Simulation summary

| crystal | system | functional | remark | result |
|---|---|---|---|---|
| aqueous Al-N scission with H2PO4⁻ as the etching species (Al(OH)2(H2O)-NHAl(OH)2(H2O) cluster for AlN) | pathway with the entering group first bound to the metal, at 1 M etchant with 3 more explicit waters | LC-ωPBE-D3(BJ)/SMD//B3LYP-D4 | this method missed its lab check; the change with temperature is unreliable; the metal has fewer neighbors than in many solids, so may react far more easily than its film; the metal may hold too few waters; ωB97M-V's barriers on metals are below measured ones; forms with a further bridge, which can be much lower, were left out | log10 of the per-bond transition state theory rate in s⁻¹ at 80 °C in 1 M etchant 5.5; log10 of the per-bond transition state theory rate in s⁻¹ at 160 °C in 1 M etchant 6.9 |
| aqueous cleavage of the Si-C bond of Si(OH)3-CH2NH2 (a cluster model of a low-k film, as made or after a plasma) by HF2⁻ | plus 3 explicit H2O, etchant conc. 1 M, proceeding associatively | r²SCAN-D4/SMD//B3LYP-D4 | this method missed its lab check; the change with temperature is unreliable; B3LYP-D4 and ωB97M-V disagree, so the saddle may be misplaced | log10 of the per-bond transition state theory rate in s⁻¹ at 80 °C in 1 M etchant -3.3 |
| cleavage of the Si–O bond of Si(OH)3-OH by H3PO4 in the presence of H3O⁺ in water | 1 M pre-complexed etchant, +3 explicit H2O, associative route | PBE0-D3(BJ)/SMD//B3LYP-D4 | this method missed its lab check; the change with temperature is unreliable | log10 k (Eyring, per bond, k in s⁻¹, 80 °C, 1 M preassociated etchant) 4.2; log10 k (Eyring, per bond, k in s⁻¹, 160 °C, 1 M preassociated etchant) 4.0 |
| F⁻ attack on a GeF3-SiH3 cluster representing SiGe with Ge–Si bond rupture in aqueous medium | plus 3 explicit H2O, etchant conc. 1 M, proceeding associatively | PBE0-D3(BJ)/SMD//B3LYP-D4 | this method missed its lab check; the change with temperature is unreliable; ωB97M-V's barriers for Ge and SiGe are far above those from measured etch rates | log10 of the per-bond transition state theory rate in s⁻¹ at 80 °C in 1 M etchant -9.6 |
| aqueous cleavage of the Si-Si bond of SiH3-SiH3 (a cluster model of silicon) by acid hydrolysis with H3O⁺ | with 3 extra water molecules treated explicitly, 1 mol L⁻¹ etchant, direct pathway involving no adduct | DLPNO-CCSD(T)/CBS//B3LYP-D4 plus ωB97M-V/SMD solvation | this method missed its lab check; the change with temperature is unreliable; probably too high, as the hydronium must stay beside the bond | log10 of the per-bond transition state theory rate in s⁻¹ at 80 °C in 1 M etchant -15.9; log10 of the per-bond transition state theory rate in s⁻¹ at 160 °C in 1 M etchant -12.2 |
| reaction of H3O⁺(aq) with the SiO2 model cluster SiF3-OSiH3 that hydrolyzes the Si–O bond | plus 3 explicit H2O, etchant conc. 1 M, proceeding associatively | r²SCAN-D4/SMD//B3LYP-D4 | this method missed its lab check; the change with temperature is unreliable; probably too high, as the hydronium must stay beside the bond | log10 of the per-bond transition state theory rate in s⁻¹ at 80 °C in 1 M etchant 2.3; log10 of the per-bond transition state theory rate in s⁻¹ at 160 °C in 1 M etchant 2.4 |
| the aqueous cleavage of the In-N bond of InCl2(H2O)-NH2 (a cluster model of InN) by HBr | 3 further explicit waters, etchant at 1 mol/L, its parts already together, a path on which the metal first binds the new group | LC-ωPBE-D3(BJ)/SMD//B3LYP-D4 | this method missed its lab check; the change with temperature is unreliable; the metal has fewer neighbors than in many solids, so may react far more easily than its film; the metal may hold too few waters; ωB97M-V's barriers on metals are below measured ones | log10 k (Eyring, per bond, k in s⁻¹, 80 °C, 1 M preassociated etchant) 5.0 |
| Si-H bond cleavage in SiH2(GeH3)-H (SiGe cluster model) by aqueous HF | plus 3 explicit H2O, etchant conc. 1 M, proceeding associatively | r²SCAN-D4/SMD//B3LYP-D4 | this method missed its lab check; the change with temperature is unreliable | log10 of the per-bond transition state theory rate in s⁻¹ at 80 °C in 1 M etchant 1.3 |
| reaction of H3O⁺(aq) with the SiCN model cluster Si(NH2)3-N(CH3)2 that hydrolyzes the Si–N bond | plus 3 explicit H2O, etchant conc. 1 M, proceeding associatively | PBE0-D3(BJ)/SMD//B3LYP-D4 | this method missed its lab check; the change with temperature is unreliable; probably overstates the barrier, as another protonated group would leave first; ωB97M-V's Si-N barriers are far below those from measured etch rates | log10 of the per-bond transition state theory rate in s⁻¹ at 80 °C in 1 M etchant 7.8; log10 of the per-bond transition state theory rate in s⁻¹ at 160 °C in 1 M etchant 8.5 |
| the aqueous oxidation of the Ge-Ge bond of Ge(GeH3)(SiH3)(OH)-GeH3 (a cluster model of SiGe) by peracetic acid | 3 further explicit waters, etchant at 1 mol/L, one-step oxidation | LC-ωPBE-D3(BJ)/SMD//B3LYP-D4 | this method missed its lab check; the change with temperature is unreliable; B3LYP-D4 and ωB97M-V disagree, so the saddle may be misplaced; ωB97M-V's barriers for Ge and SiGe are far above those from measured etch rates | log10 of the per-bond transition state theory rate in s⁻¹ at 80 °C in 1 M etchant -11.9 |
| aqueous cleavage of the Si-C bond of Si(OH)3-CH2SiH3 (a cluster model of SiC or SiCO) by F⁻ with NH4⁺ | 1 M pre-complexed etchant, +3 explicit H2O, associative route | LC-ωPBE-D3(BJ)/SMD//B3LYP-D4 | this method missed its lab check; the change with temperature is unreliable | log10 k (Eyring, per bond, k in s⁻¹, 80 °C, 1 M preassociated etchant) -11.6 |
| reaction of H3O⁺(aq) with the InAs model cluster In(OH)2(H2O)-AsH2 that hydrolyzes the In–As bond | extra explicit H2O: 3, etchant: 1 mol/L, reaction type: hydrolysis | LC-ωPBE-D3(BJ)/SMD//B3LYP-D4 | this method missed its lab check; the change with temperature is unreliable; the metal has fewer neighbors than in many solids, so may react far more easily than its film; the metal may hold too few waters; ωB97M-V's barriers on metals are below measured ones | log10 of the per-bond transition state theory rate in s⁻¹ at 80 °C in 1 M etchant 0.7; log10 of the per-bond transition state theory rate in s⁻¹ at 160 °C in 1 M etchant 2.9 |
| the aqueous cleavage of the Si-O bond of SiH2(OSiH3)-OSiH3 (a cluster model of hydrogen silsesquioxane) by HF | 3 further explicit waters, etchant at 1 mol/L, associative path | r²SCAN-D4/SMD//B3LYP-D4 | this method missed its lab check; the change with temperature is unreliable | log10 of the per-bond transition state theory rate in s⁻¹ at 80 °C in 1 M etchant 5.0 |
| HF2⁻-induced Si–Si cleavage of SiH(OH)2-SiH3 in water (cluster model for Si) | plus 3 explicit H2O, etchant conc. 1 M, proceeding associatively | ωB97M-V/C-PCM//B3LYP-D4 | this method missed its lab check; the change with temperature is unreliable | log10 of the per-bond transition state theory rate in s⁻¹ at 80 °C in 1 M etchant 3.4 |
| neutral hydrolysis of the P–O bond in PO(OH)2-OPO(OH)2 (a cluster model of phosphosilicate glass) in aqueous solution | neat H₂O, direct path not via an adduct, 3 added explicit H₂O | ωB97M-V/C-PCM//B3LYP-D4 | this method missed its lab check; the change with temperature is unreliable | log10 of the Eyring rate constant per bond (s⁻¹) in pure water at 80 °C -3.3; log10 of the Eyring rate constant per bond (s⁻¹) in pure water at 160 °C -0.3 |
| aqueous Si-Ge scission with OH⁻ as the etching species (SiH3-GeH3 cluster for SiGe) | plus 3 explicit H2O, etchant conc. 1 M, proceeding associatively | DLPNO-CCSD(T)/CBS//B3LYP-D4 plus ωB97M-V/SMD solvation | this method missed its lab check; the change with temperature is unreliable; ωB97M-V's barriers for Ge and SiGe are far above those from measured etch rates | log10 of the per-bond transition state theory rate in s⁻¹ at 80 °C in 1 M etchant 2.7 |
| aqueous cleavage of the B-O bond of B(OH)2-OSi(OH)3 (a cluster model of borosilicate glass) by acetic acid | plus 3 explicit H2O, etchant conc. 1 M, proceeding associatively | LC-ωPBE-D3(BJ)/SMD//B3LYP-D4 | this method missed its lab check; the change with temperature is unreliable | log10 of the per-bond transition state theory rate in s⁻¹ at 80 °C in 1 M etchant 1.6 |
| aqueous cleavage of the Ga-O bond of Ga(OH)2(H2O)-OSn(OH)3 (a cluster model of an oxide of In, Ga, Zn or Sn, such as IGZO or ITO) by HF2⁻ | pathway with the entering group first bound to the metal, at 1 M etchant with 3 more explicit waters | LC-ωPBE-D3(BJ)/SMD//B3LYP-D4 | this method missed its lab check; the change with temperature is unreliable; the metal has fewer neighbors than in many solids, so may react far more easily than its film; the metal may hold too few waters; ωB97M-V's barriers on metals are below measured ones; forms with a further bridge, which can be much lower, were left out | log10 of the per-bond transition state theory rate in s⁻¹ at 80 °C in 1 M etchant 9.9 |
| hydrolytic scission of the Si–N linkage of Si(OH)3-NH2, a molecular model of silicon nitride, facilitated by F⁻ in aqueous medium | plus 3 explicit H2O, etchant conc. 1 M, proceeding associatively | PBE0-D3(BJ)/SMD//B3LYP-D4 | this method missed its lab check; the change with temperature is unreliable; a lower path may exist; ωB97M-V's Si-N barriers are far below those from measured etch rates | log10 of the per-bond transition state theory rate in s⁻¹ at 80 °C in 1 M etchant 2.9 |
| HF-assisted hydrolysis of the Si–N bond in the silicon nitride cluster model Si(NHSiH3)3-NH2 in aqueous solution | plus 3 explicit H2O, etchant conc. 1 M, proceeding associatively | LC-ωPBE-D3(BJ)/SMD//B3LYP-D4 | this method missed its lab check; the change with temperature is unreliable; ωB97M-V's Si-N barriers are far below those from measured etch rates | log10 of the per-bond transition state theory rate in s⁻¹ at 80 °C in 1 M etchant 1.4 |
| reaction of H3O⁺(aq) with the GeO2 model cluster GeCl(OH)2-OGeH3 that hydrolyzes the Ge–O bond | plus 3 explicit H2O, etchant conc. 1 M, proceeding associatively | PBE0-D3(BJ)/SMD//B3LYP-D4 | this method missed its lab check; the change with temperature is unreliable | log10 of the per-bond transition state theory rate in s⁻¹ at 80 °C in 1 M etchant 3.5; log10 of the per-bond transition state theory rate in s⁻¹ at 160 °C in 1 M etchant 3.2 |
| the aqueous cleavage of the Si-O bond of Si(OSiH3)(OH)2-OSiH3 (a cluster model of SiO2) by HF | 2 further explicit waters, etchant at 1 mol/L, associative path | r²SCAN-D4/SMD//B3LYP-D4 | this method missed its lab check; the change with temperature is unreliable | log10 of the per-bond transition state theory rate in s⁻¹ at 80 °C in 1 M etchant 3.0 |
| the aqueous cleavage of the Si-O bond of Si(OSiH3)2(CH3)-OSiH3 (a cluster model of a low-k organosilicate) by H2O2 (keeping its O-O bond) | 3 further explicit waters, etchant at 1 mol/L, associative path | LC-ωPBE-D3(BJ)/SMD//B3LYP-D4 | this method missed its lab check; the change with temperature is unreliable | log10 of the per-bond transition state theory rate in s⁻¹ at 80 °C in 1 M etchant -5.7 |
| aqueous cleavage of the Si-N bond of Si(OH)3-NHSiH3 (a cluster model of silicon nitride) by water (helped by acetic acid) | plus 3 explicit H2O, etchant conc. 1 M, proceeding associatively | ωB97M-V/C-PCM//B3LYP-D4 | this method missed its lab check; the change with temperature is unreliable; ωB97M-V's Si-N barriers are far below those from measured etch rates | log10 of the per-bond transition state theory rate in s⁻¹ at 80 °C in 1 M etchant 3.6 |
| aqueous-phase Si–N bond scission by F⁻/NH4⁺ in the SiN_x model cluster SiF3-NHSiH3 | 1 M pre-complexed etchant, +3 explicit H2O, associative route | PBE0-D3(BJ)/SMD//B3LYP-D4 | this method missed its lab check; the change with temperature is unreliable; ωB97M-V's Si-N barriers are far below those from measured etch rates | log10 k (Eyring, per bond, k in s⁻¹, 80 °C, 1 M preassociated etchant) 6.5 |
| attack of H3PO4(aq) that breaks the Si–N bond of Si(NH2)(OH)2-N(SiH3)2 (a cluster representing silicon nitride) | plus 3 explicit H2O, etchant conc. 1 M, proceeding associatively | PBE0-D3(BJ)/SMD//B3LYP-D4 | this method missed its lab check; the change with temperature is unreliable; probably overstates the barrier, as another protonated group would leave first; ωB97M-V's Si-N barriers are far below those from measured etch rates | log10 of the per-bond transition state theory rate in s⁻¹ at 80 °C in 1 M etchant 6.9; log10 of the per-bond transition state theory rate in s⁻¹ at 160 °C in 1 M etchant 7.0 |
| aqueous oxidation of the Si-H bond of Si(SiH3)2F-H (a cluster model of silicon) by H2O2 with HF | concerted oxidation pathway, 3 extra explicit waters, 1 mol L⁻¹ pre-associated etchant | LC-ωPBE-D3(BJ)/SMD//B3LYP-D4 | this method missed its lab check; the change with temperature is unreliable | log10 k (Eyring, per bond, k in s⁻¹, 80 °C, 1 M preassociated etchant) -6.3 |
| aqueous etch step in which water breaks the Si-O bond of the Zr-silicate cluster Si(OH)3-OZr(OH)3 with the aid of H3PO4 | plus 3 explicit H2O, etchant conc. 1 M, proceeding associatively | PBE0-D3(BJ)/SMD//B3LYP-D4 | this method missed its lab check; the change with temperature is unreliable; the metal has fewer neighbors than in many solids, so may react far more easily than its film; the metal may hold too few waters; forms with a further bridge, which can be much lower, were left out | log10 of the per-bond transition state theory rate in s⁻¹ at 80 °C in 1 M etchant -0.5; log10 of the per-bond transition state theory rate in s⁻¹ at 160 °C in 1 M etchant 1.7 |
| aqueous cleavage of the Si-O bond of Si(CH2NH2)(OH)2-OSiH3 (a cluster model of a low-k film or a silane's monolayer) by water | extra explicit H2O: 3, medium: pure water, mechanism: associative | LC-ωPBE-D3(BJ)/SMD//B3LYP-D4 | this method missed its lab check; the change with temperature is unreliable | log10 of the Eyring rate constant per bond (s⁻¹) in pure water at 80 °C 4.7; log10 of the Eyring rate constant per bond (s⁻¹) in pure water at 160 °C 6.1 |
| reaction of SiF3-OPO(OH)2 (phosphosilicate glass model cluster) with OH⁻ in water to break the Si–O bond | plus 3 explicit H2O, etchant conc. 1 M, proceeding associatively | PBE0-D3(BJ)/SMD//B3LYP-D4 | this method missed its lab check; the change with temperature is unreliable | log10 of the per-bond transition state theory rate in s⁻¹ at 80 °C in 1 M etchant 9.0 |
| aqueous In–N oxidation reaction between Br2 and the In(OH)2(H2O)–NH2 molecular cluster model of InN | 1 M etchant, +3 explicit H2O, multi-step oxidation | ωB97M-V/C-PCM//B3LYP-D4 | this method missed its lab check; the change with temperature is unreliable; rough, as its top isn't a saddle; the metal has fewer neighbors than in many solids, so may react far more easily than its film; the metal may hold too few waters; ωB97M-V's barriers on metals are below measured ones | log10 of the per-bond transition state theory rate in s⁻¹ at 80 °C in 1 M etchant 3.5 |
| the aqueous cleavage of the Si-O bond of Si(OH)-O at a bridgehead of the cage Si(OSiH2O)3SiH (a cluster model of SiO2) by acid hydrolysis with H3O⁺ | 3 further explicit waters, etchant at 1 mol/L, associative path | LC-ωPBE-D3(BJ)/SMD//B3LYP-D4 | this method missed its lab check; the change with temperature is unreliable; probably too high, as the hydronium must stay beside the bond | log10 of the per-bond transition state theory rate in s⁻¹ at 80 °C in 1 M etchant -2.1; log10 of the per-bond transition state theory rate in s⁻¹ at 160 °C in 1 M etchant -1.4 |